DFT results

At the HSE06 level, the O–S complex (Oᵢ–S_{Si}) in diamond cubic silicon (Fd3̄m, No. 227) (charge +1, spin 1/2, about C1 symmetry, nucleus: Si with 4 Si at 2.35 to 2.36 Å, 3.64 Å from the atom with the most spin) shows a Voronoi spin population of the atom of 0.031 electrons, a s-orbital spin population in the atom's PAW sphere of 0.004 electrons, a net p-electron spin within the atom's projector augmented-wave sphere of 0.006 electrons and a d-orbital spin population in the atom's PAW sphere of 0.002 electrons.